Simulation summary

According to LAK on r2SCAN geometries, an O atom (bonded to 1 In and 3 Zn at 1.96 to 2.15 Å) in amorphous InGaZnO4 of low density (4.75 g/cm³) (defect-free, quenched sample 6) (remark: such values missed their lab check; a learned potential made the glass) has a C_Q(¹⁷O) of -1.62 MHz.